First-principles data

With OFR2, we obtain for InLa<sub>3</sub>Ge (Fmmm, No. 69) a density of states within about 0.4 eV of the Fermi level of 0.900 states/eV per atom.

With DFT (PBEsol), we obtain for the (001) facet of CuBa<sub>2</sub>P<sub>2</sub>O<sub>8</sub> (C2/m, No. 12) (6.6 Å film) (remark: not the ground state) a net magnetic moment of 0.08 μB per atom.

Calculations on the (010) facet of Ga<sub>6</sub>P<sub>5</sub>Sb (Cm, No. 8) (5.9 Å film) with r2SCAN meta-GGA yield an ionization potential of 4.97 eV.

Calculations on Nb at the In position in GaInS<sub>3</sub> (P6<sub>1</sub>, No. 169) (1 in 6) with r2SCAN+D3(BJ) yield a substitution energy of 0.20 eV.

With optB88-vdW, we obtain for Ag substituting for Pd in PbPdO2 (Imma) (1 in 8) a density of states within about 0.4 eV of the Fermi level of 0.233 states/eV per atom.

Calculations on a neutral vacancy on the N sublattice (site 4 of 4) in Ga<sub>5</sub>N<sub>4</sub>As (R3m, No. 160) (30-atom cell, from the pure elements) with DFT (PBEsol) (remark: doubtful: it relaxed to a cell whose proportions differ from the given one's by over 8%) yield a formation energy of 1.36 eV.

With vdW-DF-C09, we obtain for BaCaIr2O8 (C2) a density of states within about 0.4 eV of the Fermi level of 0.607 states/eV per atom, a spin polarisation near the Fermi level of 38.72 % and a largest spin moment on one atom of 0.475 μB.

Calculations on In<sub>3</sub>CuAgAu (C2/m, No. 12) with DFT (PBEsol) yield a formation energy of -0.03 eV per atom.

With HSE06 hybrid DFT, we obtain for the (110) facet of In<sub>2</sub>CaSr<sub>2</sub>As<sub>4</sub> (C2/m, No. 12) (8.1 Å film) (remark: doubtful: it includes the strain energy of another functional's geometry) a surface energy of 0.64 J/m².

With HSE06 hybrid DFT, we obtain for Co at the Pt position (site 4 of 4) in Pt<sub>4</sub>RuLa<sub>7</sub> (Cm, No. 8) (1 in 12) (remark: doubtful: it includes the strain energy of another functional's geometry) a substitution energy of 3.23 eV.

With PET-OMat-S (machine-learned potential), we obtain for PdTeSe (P2<sub>1</sub>/m, No. 11) a volume of 23.2 Å³ per atom.

Calculations on the (10-10) facet of Ag<sub>5</sub>Au (P-62m, No. 189) (8.6 Å film) with EAM (force field) yield a surface energy of 1.04 J/m².

Calculations on Cu<sub>2</sub>Au<sub>5</sub>Mn (Pbam, No. 55) with LDA (VWN) yield a density of states within about 0.4 eV of the Fermi level of 0.382 states/eV per atom, a spin polarisation near the Fermi level of -24.69 % and a largest spin moment on one atom of 3.829 μB.

Calculations on Pt at the Ir position (site 2 of 2) in Ir<sub>2</sub>SrP<sub>2</sub> (P3<sub>2</sub>, No. 145) (1 in 18) with DFT (PBEsol) yield a substitution energy of 0.30 eV.

With r2SCAN meta-GGA, we obtain for AuW<sub>3</sub> (Pm-3n, No. 223) a lattice constant a of 5.043 Å, a density of 19.38 g/cm³, a mean distance to the nearest neighbour of 2.596 Å and a mean distance from W to its 14 nearest neighbours of 2.930 Å.

With HISS, we obtain for an isolated sheet of VMoS<sub>3</sub>Se (Pm, No. 6) (2 layers) a calculated band gap of 0.00 eV.

With r2SCAN meta-GGA, we obtain for a neutral vacancy on the O sublattice in copper cobaltite (Fd-3m, No. 227) (28-atom cell) a density of states within about 0.4 eV of the Fermi level of 0.578 states/eV per atom, a spin polarisation near the Fermi level of -38.97 %, a net spin moment of the cell of 2.001 μB and a largest spin moment on one atom of 0.421 μB.

With WC, we obtain for a neutral vacancy on the In sublattice in GaInLi<sub>2</sub>Se<sub>4</sub> (I-4, No. 82) (40-atom cell, from the pure elements) (remark: doubtful: it includes the strain energy of another functional's geometry) a formation energy of 4.55 eV.

With r2SCAN+SOC, we obtain for a neutral vacancy on the Zn sublattice in ZnPd<sub>4</sub>Ti<sub>2</sub>Mg (R-3m, No. 166) (32-atom cell, from the pure elements) a formation energy of 1.96 eV.

Calculations on the (11-20) facet of Al<sub>3</sub>InAs<sub>2</sub>Sb<sub>2</sub> (P3m1, No. 156) (6.4 Å film) with MS-B86bl yield an ionization potential of 5.04 eV.

Calculations on the (110) facet of IrRaNaH<sub>6</sub> (F-43m, No. 216) (8.4 Å film) with HLE17 (remark: doubtful: the cells may differ in a second way, such as a distortion that only some of them made, so their differences needn't come from the stated change) yield a calculated smallest direct gap of 3.873 eV.

Calculations on In<sub>5</sub>N<sub>2</sub>PAs<sub>2</sub> (Cm, No. 8) with DFT (PBEsol) yield a lattice constant a of 6.818 Å, a lattice constant b of 3.936 Å and a lattice constant c of 16.60 Å.

Calculations on Ge substituting for O in ilmenite-type ZnTiO3 (R-3) (1 in 24) with HSE06 hybrid DFT (remark: doubtful: the cells may differ in a second way, such as a distortion that only some of them made, so their differences needn't come from the stated change) yield a lattice constant a of 5.231 Å, a lattice constant c of 14.93 Å, a mean distance from the doped site to its 4 nearest neighbours of 2.326 Å and a change in volume per atom of 9.941 %.

Calculations on a (001) slab of AgMgBa (about 9 Å thick (on the ordered crystal's own axes), with Sr for the outermost Ba) with DFT (PBEsol) yield a mean distance to the nearest neighbour of 2.954 Å, a height between the outermost atoms of 7.744 Å and a distance from a replaced site to the nearest atom of the rest of the film of 3.262 Å.

Calculations on a neutral O vacancy (next to 2 Ti and 1 Zr) in ZrTi2GeO8 (C222) (72-atom cell, from the pure elements) with HSE06 hybrid DFT yield a formation energy of 5.66 eV.

Calculations on a (110) slab of AlCo<sub>2</sub>Mn (about 10 Å thick) with DFT (PBEsol) yield a lattice constant a of 3.977 Å, a lattice constant b of 5.625 Å, a mean distance to the nearest neighbour of 2.400 Å and a height between the outermost atoms of 8.137 Å.

With HSE06 hybrid DFT, we obtain for silver tetracyanoborate (P-43m, No. 215) a calculated widest gap near the Fermi level of 6.118 eV and a calculated gap between filled and empty levels of 6.118 eV.

Calculations on a neutral vacancy on the Li sublattice in VLiF<sub>6</sub> (C2/m, No. 12) (32-atom cell) with r2SCAN meta-GGA (remark: doubtful: the moment doesn't fit the electron count, so bands are partly filled on this k-mesh) yield a calculated widest gap near the Fermi level of 3.334 eV and a calculated gap between filled and empty levels of 0.000 eV.

Calculations on Zr4PtAg (P4/mmm) with HSE06 hybrid DFT yield a density of states within about 0.2 eV of the Fermi level of 0.425 states/eV per atom.

Calculations on LuCoH3 (Cmcm) with DFT (PBEsol) yield a volume of 8.3 Å³ per atom.

With r2SCAN+SOC, we obtain for Sc substituting for Ti in TiCr2 (Fd-3m) (1 in 8) a density of states within about 0.4 eV of the Fermi level of 0.678 states/eV per atom.

Calculations on the (101) facet of FeMn<sub>4</sub>Ti<sub>5</sub> (P4/mmm, No. 123) (5.8 Å film) with PET-OMat-S (machine-learned potential) yield a surface energy of 2.34 J/m².